Q: What does HSE06 give for Ga3AlPAs3 (R3m) (biaxially strained by +1.2% in the (11-20) plane)?
A: The lowest zone-center optical phonon frequency (negative if imaginary) is 54.46 1/cm.

Q: What does PBEsol give for BaAu2SiS3Se (P1)?
A: The lowest zone-center optical phonon frequency (negative if imaginary) is 33.61 1/cm.

Q: What does PBEsol give for ZnTe (I4/m)?
A: The lowest zone-center optical phonon frequency (negative if imaginary) is 32.17 1/cm.

Task: estimate the PBEsol result for Ba4N2HCl (R-3m).
Answer: lowest zone-center optical phonon frequency (negative if imaginary) 22.29 1/cm